First-principles data

[r2SCAN] interstitial hydrogen at the Σ3 (112)[1-10] symmetric tilt GB in NiAl (CsCl structure type), most favorable segregation site, 1 solute per 0.80 nm²: distance from the H solute to the nearest Ni atom = 1.58 Å, distance from the H solute to the nearest Al atom = 2.08 Å, Bader charge of solute H = -0.59 e, Voronoi cell volume of the H solute = 7.1 Å^3